Computed values

Crystal, System, Method, Remark, Δn_s in the atomic sphere relative to the same atom without the defect
glassy InGaZnO₄, "Ga atom (with a share of the trapped electrons; neighbours O at 1.85, 1.88 and 1.90 Å; nearest metal In at 2.62 Å; 1.63 Å from the defect) at an O vacancy (charge 0; the missing O was bonded to 1 In, 1 Ga and 1 Zn; nearest metals In at 1.6 Å, Ga at 1.6 Å, Zn at 2.7 Å, Zn at 3.1 Å and Ga at 3.4 Å)", r2SCAN, a learned potential made the glass, 0.05